Calculated properties

| Compound | Functional | Remark | Result |
|---|---|---|---|
| CdTe/Cd₀.₁₈₇₅Mg₀.₈₁₂₅Se₀.₃₇₅Te₀.₆₂₅ heterojunction on a (001) CdTe substrate | HSE06 with spin–orbit coupling | - | conduction band offset of Cd₀.₁₈₇₅Mg₀.₈₁₂₅Se₀.₃₇₅Te₀.₆₂₅ with respect to CdTe 0.490 eV; valence band offset of CdTe with respect to Cd₀.₁₈₇₅Mg₀.₈₁₂₅Se₀.₃₇₅Te₀.₆₂₅ 0.570 eV; calculated band gap of CdTe 1.27 eV; calculated band gap of Cd₀.₁₈₇₅Mg₀.₈₁₂₅Se₀.₃₇₅Te₀.₆₂₅ 2.33 eV |
| monolayer PtTe2 on ZrSiTe | r²SCAN+rVV10 with HSE06 band edges | this method failed a lab check: a barrier's change between two contacts, against spectra | n-type SBH 0.943 eV; p-type SBH -0.292 eV |